DFT-HSE06 run on HfZrO4 in Pc, W on Hf's site, polar orthorhombic phase, Hf and Zr in alternate (001) planes, charge -1, spin 3/2, about C1 symmetry, nucleus: O with 1 Zr at 2.11 Å, 1 Hf at 2.12 Å and 1 W at 2.13 Å, 2.13 Å from the atom with the most spin (remark: the sign means little, as η is near 1) finished: quadrupole coupling eQVzz/h of ¹⁷O = 2.14 MHz, field-gradient asymmetry η = 0.98
r2SCAN on HSE06 geometries run on α-Al2O3 in R-3c, Hf on Al's site next to Si on Al's site, charge +1, spin 1/2, about C3 symmetry, nucleus: O with 4 Al at 1.86 to 1.98 Å, 4.95 Å from the atom with the most spin, mean of 3 alike (remark: this charge is never the stable one) finished: quadrupole coupling eQVzz/h of ¹⁷O = 2.83 MHz, net spin on the atom (in its Voronoi cell) = 0.004 electrons